Simulation summary

r2SCAN predicts that the (110) surface plane of TiV₄MnRu₂ (space group P4/mmm) has a work function φ of 4.54 eV.
the study of adsorption in HSE06 (starting from r2SCAN's structures) predicts that the (101̄0) surface plane of Na₃PtAu₂Sn₃ (space group P6̄2m) (slab: large) has a HSE06-calculated hydrogen adsorption energy ΔE_H of -0.08 eV, an adsorption energy E_ads of CH₃ calculated with the HSE06 hybrid functional of 0.77 eV and a HSE06 adsorption energy of H relative to that of CH₃ of -0.84 eV.
r2SCAN predicts that SrPt2As2 (space group I4/mmm) has a density ρ of 10.13 g/cc, a decomposition energy (negative if stable) of 178 meV atom⁻¹, a cohesive energy of 4.52 eV atom⁻¹ and a total density of states (TDOS) at EF of 0.39 per eV per atom.
r2SCAN predicts that LaYCu6Ga4Rh4O24 (space group P2/m) has a density ρ of 6.99 g/cc, a decomposition energy (negative if stable) of 24 meV atom⁻¹ and a cohesive energy of 4.84 eV atom⁻¹.